Calculated properties

| Compound | Space group | System | Functional | Remark | Result |
|---|---|---|---|---|---|
| wurtzite GaN | P63mc | Fe on Ga's site next to interstitial N, charge +2, spin 2, about C1 symmetry | r²SCAN on HSE06 geometries | may be spin-contaminated | total net spin on iron atoms 3.54 electrons; total net spin on gallium atoms 0.07 electrons; total net spin on nitrogen atoms 0.38 electrons |
| hexagonal La2O3 | - | substitutional Fe impurity at the La site (Fe_La), net charge +1, S = 3 spin state, roughly Cs-symmetric | DD-PBE0 on HSE06 geometries | - | total net spin on iron atoms 4.16 electrons; total net spin on lanthanum atoms 0.02 electrons; total net spin on oxygen atoms 1.81 electrons |
| beta-Ga2O3 | C2/m | Fe on Ga's site next to Sn on Ga's site, charge +1, spin 5/2, on the Ga site with 6 O at a mean 2.00 Å and the Ga site with 6 O at a mean 2.00 Å, about C1 symmetry | PBEsol on HSE06 geometries | - | total net spin on iron atoms 4.05 electrons; total net spin on gallium atoms 0.06 electrons; total net spin on oxygen atoms 0.89 electrons; total net spin on tin atoms 0.00 electrons |